* amorphous Sb13Te87: r2SCAN+rVV10 density 5.696 g/cm³